Computed values

At the DFT (r2SCAN) level, Eu1 Li2 O4 Si1 in I-42m shows a m(Eu) of 6.74 μ_B. At the r²SCAN+rVV10 level, Cs2MnTe3 in Cmcm shows a Fermi-level density of states of 0.50 per eV per atom. At the DFT (r2SCAN) level, the Ti-Ga compound Ti5Ga in P-62m shows a hyperbolic bandwidth of 0.00 eV and an average interband contribution to Im(ε) in the 800–2500 nm range of 48. At the DFT (r2SCAN) level, the iron germanide Fe2Ge3 in Pcca shows an average partial charge on iron by Bader partitioning of 0.09 e and an average partial charge on germanium by Bader partitioning of -0.06 e. At the DFT (r2SCAN) level, Y2Cr4Zn3C3 in C2/c shows a ΔEf of -0.25 eV per atom. At the r²SCAN+rVV10 level, the rubidium protactinium uranium sulfide Rb4Pa3US12 in Im-3m shows an electric field gradient Vzz at Rb of -0.173 ×10²¹ V/m², an EFG asymmetry (Rb) of 0.00, a Rb quadrupolar coupling constant CQ (absolute value) of 0.558 MHz and a frequency of the uppermost Rb NQR line of 0.279 MHz. At the r²SCAN+rVV10 level, In2TeCl in Pmmn shows a mean Bader atomic volume of indium of 26.4 Å^3, a mean Bader atomic volume of tellurium of 38.5 Å^3 and a mean Bader atomic volume of chlorine of 29.0 Å^3. At the DFT (r2SCAN) level, the La-Pd-Al compound LaPd2Al in P63/mmc shows a mean Bader atomic volume of lanthanum of 22.3 Å^3, a mean Bader atomic volume of palladium of 24.8 Å^3 and a mean Bader atomic volume of aluminum of 11.3 Å^3. According to r²SCAN+rVV10, Br1 Ca1 Mg1 P1 in R-3m has a Br quadrupolar coupling constant CQ (absolute value) of 10.4 MHz and a frequency of the uppermost Br NQR line of 5.20 MHz. At the hybrid DFT (HSE06) level, C8H24AsGaSi2 in P-1 shows a theoretical smallest direct gap of 5.06 eV and a theoretical band gap including spin-orbit coupling of 5.05 eV. At the DFT (r2SCAN) level, Ti3IrN in Cmcm shows an average partial charge on titanium by Bader partitioning of 1.40 e, an average partial charge on iridium by Bader partitioning of -2.33 e and an average partial charge on nitrogen by Bader partitioning of -1.88 e. At the DFT (r2SCAN) level, the titanium tungsten phosphide TiWP2 in P-3m1 shows an absorption cross section per unit volume of a small sphere in water from 400 to 700 nm of 13 μm²/μm³ and an absorption cross section per unit volume of a small sphere in water from 700 to 1350 nm of 4.2 μm²/μm³. According to DFT (r2SCAN), ordered TaW0.2Mo0.8 in P4/mmm has a R at λ = 450 nm of 49 %, a R at λ = 550 nm of 49 %, a R at λ = 633 nm of 54 % and a R at λ = 650 nm of 55 %. According to DFT (r2SCAN), the Zr-Ru-Al compound ZrRuAl3 in Pm-3m has a mean Bader atomic volume of zirconium of 15.3 Å^3, a mean Bader atomic volume of ruthenium of 32.1 Å^3 and a mean Bader atomic volume of aluminum of 11.4 Å^3. At the DFT (r2SCAN) level, Ti8In4BN3 in P-3m1 shows an elastic stiffness C11 of 249 GPa, an elastic stiffness C12 of 81.7 GPa, an elastic stiffness C13 of 76.2 GPa, an elastic stiffness C33 of 263 GPa, an elastic stiffness C44 of 94.1 GPa and an elastic stiffness C14 of -0.7 GPa. According to DFT (r2SCAN), the Sr-Pt-Ga-Sn compound Sr2PtGa4Sn2 in I4/mmm has a resistivity–mean free path product along the worst axis of 22.5 ×10⁻¹⁶ Ω m².